Calculated properties

According to LAK, YAg2Al [Fm-3m] has a N(E) within ~0.2 eV of E_F of 0.331 states/eV per atom and a Fermi velocity averaged over the Fermi surface of 6.907 10⁵ m/s.
At the GGA-PBE level, B2 MgAg [Pm-3m] shows a N(E) within ~0.2 eV of E_F of 0.286 states/eV per atom, a Fermi velocity averaged over the Fermi surface of 12.87 10⁵ m/s, a direction-averaged Drude plasma frequency of 8.511 eV and a ⟨ρλ⟩ (orientational average) of 9.127 10⁻¹⁶ Ω m².
At the GGA-PBE level, Ga [Cmce] (at 10 GPa) shows a N(E) within ~0.2 eV of E_F of 0.177 states/eV per atom and a Fermi velocity averaged over the Fermi surface of 8.483 10⁵ m/s.
At the GGA-PBEsol level, Mo3Cu [Pm-3m] shows a N(E) within ~0.2 eV of E_F of 0.575 states/eV per atom, a Fermi velocity averaged over the Fermi surface of 6.251 10⁵ m/s, a direction-averaged Drude plasma frequency of 6.932 eV and a ⟨ρλ⟩ (orientational average) of 7.235 10⁻¹⁶ Ω m².
According to GGA-PBE, hexagonal TiMoAlC [P63mc, #186] has a N(E) within ~0.2 eV of E_F of 0.431 states/eV per atom.
According to GGA-PBEsol, Nb2AlC MAX phase [P63/mmc, #194] (-1.5% biaxial strain in the (10-10) plane) has a N(E) within ~0.2 eV of E_F of 0.390 states/eV per atom, a total energy per atom referenced to zero strain of 7.789 meV/atom and a mean biaxial stress (tension positive) of -5.848 GPa.
According to GGA-PBEsol, TiRu2Al [Fm-3m] (on the lattice of TiNi2Al) has a N(E) within ~0.2 eV of E_F of 0.796 states/eV per atom, a Fermi velocity averaged over the Fermi surface of 3.751 10⁵ m/s, a direction-averaged Drude plasma frequency of 5.415 eV and a ⟨ρλ⟩ (orientational average) of 7.352 10⁻¹⁶ Ω m².
At the WC level, D022 NbAl3 shows a N(E) within ~0.2 eV of E_F of 0.134 states/eV per atom.